DFT results

sX-LDA run on double perovskite Ba2ErBiO6 (remark: doubtful: the run may have ended in a false, metastable or unconverged electronic or spin state) finished: largest spin moment on one atom = 3.651 μB
r2SCAN+D3(BJ) run on monoclinic ThSe2Cl2 (C2/m) finished: mean electron effective mass = 0.46 m_e
SevenNet-l3i5 (machine-learned potential) run on monoclinic Mg2Cd4TeSSe4 (C2/m), (001) in-plane biaxial strain of -2.25% finished: lowest optical phonon at the zone centre (negative if imaginary) = 42.02 cm⁻¹
HSE06 run on trigonal In2Au2Sn (P-3m1) (remark: doubtful: it includes the strain energy of another functional's geometry) finished: formation energy = -0.1 eV/atom